r²SCAN+rVV10 predicts that Ca2YSe3 (Immm) has a CIELAB lightness of 32, an a* coordinate in CIELAB color space of -3, a color parameter b* of -17 and a colour coordinate C* (CIELAB) of 18. r²SCAN predicts that Mg2Rh4InGe (P4/mmm) has a CIELAB lightness of 78, an a* coordinate in CIELAB color space of -3, a color parameter b* of 6 and a colour coordinate C* (CIELAB) of 7.